With MACE-MPA-0 (machine-learned potential), we obtain for the (001) surface of θ-Al2O3 in C2/m (5.5 Å film) a surface formation energy of 0.88 J m⁻². Experiment gives Al2O3 (phase not stated) a mean surface energy of 0.905 J/m² (face).
With DFT-PBE, we obtain for the neutral N interstitial (N_{i}) in Al1 Co1 Fe2 in P4/mmm, no. 123 (32-atom cell) a D(E) averaged from about 0.4 eV below to about 0.4 eV above E_F of 0.892 states/eV per atom, a spin polarization ratio near the Fermi energy of -52.65 %, a total spin moment per cell of 42.85 Bohr magnetons and a maximum site-projected spin moment of 2.410 Bohr magnetons.
Calculations on the (110) face of orthorhombic tridymite (silica) in C222_1, no. 20 (13.2 Å film) with DFT-HSE06 yield an E_vac − E_CBM of 4.40 eV. In the lab, SiO2 (phase not stated) shows an electron affinity of 0.9 eV.
With DFT-PBEsol, we obtain for the (110) face of C1 Hf2 N2 Zr1 in I4mm, no. 107 (9.1 Å film) an electron work function of 2.61 eV.
Calculations on ScAlInGaO6 in R3 with rVV10 yield a mixing enthalpy with respect to R3 Sc2InGaO6 and R3 Al2InGaO6 of -3.669 meV atom⁻¹.
With DFT-r2SCAN, we obtain for a neutral Mg vacancy (V_{Mg}) (site 2 of 2) in ordered MgGa0.5Al1.5O4 in P1, no. 1 (28-atom cell) a total spin moment per cell of 2 Bohr magnetons and a maximum site-projected spin moment of 0.517 Bohr magnetons.
Calculations on the (001) surface of TiO2(B) in C2/m (12.5 Å film) with revPBE yield a surface formation energy of 0.32 J m⁻². When TiO2 (rutile, P42/mnm) is measured, the mean surface energy is 2.2 J/m² (anhydrous surface).
With PET-MAD-S 1.6 (machine-learned potential), we obtain for C2 Ir1 Y1 in Amm2, no. 38 an E_f of -0.45 eV atom⁻¹.
Calculations on Sn3PbS4 in Pm-3m with r2SCAN+SOC yield a mean atomic volume of 24.9 Å³ per atom.
With DFT-PBEsol, we obtain for the (001) surface of C54 TiSi2 in Fddd (6.4 Å film) an electron work function of 3.85 eV. Experimentally, TiSi2 (Fddd) has a work function of 4 eV.
Calculations on the (110) face of MgAgAs-type LuNiSb (8.7 Å film) with optB88-vdW (remark: doubtful: it includes the strain energy of another functional's geometry) yield a surface formation energy of 1.44 J m⁻².
Calculations on neutral antisite Si on the C sublattice (Si_{C}) (next to 3 Ge and 1 Si) in ordered Ge1.5Si1.5C in P3m1, no. 156 (32-atom cell) with DFT-PBEsol yield an average displacement of first-nearest-neighbor atoms away from the defect site of 0.226 Å and a maximum change in position of a host atom of 0.236 Å.